First-principles data

LDA predicts that a neutral Hgᵢ center in Cd₂HgZn₃S₆ (space group Pm) (24-site supercell, all Δμ = 0 relative to the elemental phases) (remark: doubtful: it includes the strain energy of another functional's geometry) has a formation enthalpy of 2.09 eV.
r²SCAN gives a neutral Li vacancy (site 1 of 3) in Li3LaAt6 (space group C2) (30-atom cell, from the pure elements) a formation enthalpy of 3.19 eV.